DFT results

## Mg4AgGa2 in Cmmm
r²SCAN results
width of hyperbolic range: 0.00 eV
mean interband ε2 from 800 to 2500 nm: 39

## CaNiZnSi2 in I-4m2
r²SCAN results
absorption of a small sphere in water (400 to 700 nm): 13 μm²/μm³
absorption of a small sphere in water (700 to 1350 nm): 11 μm²/μm³